DFT results

At the DD-r2SCAN level, substitutional Al neighboring substitutional As (AlC–AsC) in cubic C [Fd$\bar{3}$m, cubic] (ground-state configuration in each charge state) shows a minimum eigenvalue of the elastic dipole tensor P(q = +2), electron chemical potential at the VBM (positive for a defect that expands the host) of 20.4 eV, an elastic dipole P$_{mid}$ (intermediate eigenvalue, positive for outward expansion of the crystal), charge +2, E$_{F}$ = VBM of 66.0 eV and a maximum principal elastic dipole, charge +2, E$_{F}$ − E$_{VBM}$ = 0 (positive for expansion) of 66.0 eV.

According to r2SCAN ΔSCF on r2SCAN+rVV10 geometries, a Cl atom (bonded to Hf; accepting an H bond from O; one of 4 alike) of intact adsorbed HfCl4 on hydroxylated MgO(111), with 13.1 bridging OH per nm² (coverage 1.09 per nm²) (remark: not checked against measurements) has a Cl 2p3/2 BE shift (reference: Cl attached to Hf in HfCl$_{4}$ vapor) of -5.45 eV, an initial-state contribution to the Cl 2p3/2 core-level shift relative to Cl bonded to Hf in gas-phase HfCl$_{4}$ of -4.54 eV and a Cl 2p3/2 BE shift due to final-state effects, referenced to Cl bound to Hf in HfCl$_{4}$ vapor of -0.91 eV.